Simulation summary

orthorhombic Ca1 Ge1 Ir2 Si2 Y2 (Cmcm), compare: mixture / BEEF-vdW / formation energy calculated with the BEEF-vdW functional -0.909 eV/atom / BEEF-vdW ensemble standard deviation of the formation energy 0.088 eV/atom / uncertainty in the energy above the competing-phase mixture 24 meV/atom / share of ensemble functionals that energetically favor it over the mixture of competing phases 5 %
cubic iron titanium telluride FeTiTe (F-43m), compare: mixture / BEEF-vdW / formation energy calculated with the BEEF-vdW functional -0.412 eV/atom / BEEF-vdW ensemble standard deviation of the formation energy 0.163 eV/atom / uncertainty in the energy above the competing-phase mixture 80 meV/atom / share of ensemble functionals that energetically favor it over the mixture of competing phases 29 %
SrNi4Sb2 (I4/mcm), compare: mixture / BEEF-vdW / formation energy calculated with the BEEF-vdW functional -0.343 eV/atom / BEEF-vdW ensemble standard deviation of the formation energy 0.108 eV/atom / uncertainty in the energy above the competing-phase mixture 65 meV/atom / share of ensemble functionals that energetically favor it over the mixture of competing phases 50 %
KPd2 (Fd-3m), compare: elements / BEEF-vdW (remark: relaxed again to a volume 9% larger than its try's) / formation energy calculated with the BEEF-vdW functional -0.085 eV/atom / BEEF-vdW ensemble standard deviation of the formation energy 0.183 eV/atom
trigonal Ba3 N28 Si16 Y2 Zr2 (P3m1), compare: mixture / BEEF-vdW / formation energy calculated with the BEEF-vdW functional -1.164 eV/atom / BEEF-vdW ensemble standard deviation of the formation energy 0.174 eV/atom / uncertainty in the energy above the competing-phase mixture 7 meV/atom / share of ensemble functionals that energetically favor it over the mixture of competing phases 0.00 %
TaNiPd2 (I4/mmm), compare: mixture / BEEF-vdW / formation energy calculated with the BEEF-vdW functional -0.366 eV/atom / BEEF-vdW ensemble standard deviation of the formation energy 0.073 eV/atom / uncertainty in the energy above the competing-phase mixture 17 meV/atom / share of ensemble functionals that energetically favor it over the mixture of competing phases 2 %
tetragonal As1 Hf1 Si1 (P4/nmm), compare: mixture / BEEF-vdW / formation energy calculated with the BEEF-vdW functional -0.637 eV/atom / BEEF-vdW ensemble standard deviation of the formation energy 0.142 eV/atom / uncertainty in the energy above the competing-phase mixture 108 meV/atom / share of ensemble functionals that energetically favor it over the mixture of competing phases 60 %